| Formula | Symmetry | Theory | Remark | Result |
|---|---|---|---|---|
| FeTa2Se4 | C2/m | DFT-r2SCAN | metallic, and in good metals electrons carry most of the heat | Pugh ratio (K/G) 1.80; longitudinal elastic wave velocity (vl) 4.10 km/s; shear sound velocity 2.32 km/s; average sound speed v_avg 2.58 km/s; Debye temp. 285 K; amorphous limit of the lattice thermal conductivity 0.67 W m⁻¹ K⁻¹ |
| AgSiF5 | C2/c, No. 15 | DFT-r2SCAN | - | shortest Si–F distance 1.66 angstrom; shortest Ag–F distance 2.53 angstrom |
| GaBi2 | P6/mmm | r2SCAN+rVV10 | - | total DOS at the Fermi energy calculated with SOC 0.48 per eV per atom |
| CsCuIBr6 | P1, No. 1 | r2SCAN+rVV10 | - | shortest Cu–Br distance 2.31 angstrom; shortest I–Br distance 2.62 angstrom; shortest Cs–Br distance 3.59 angstrom |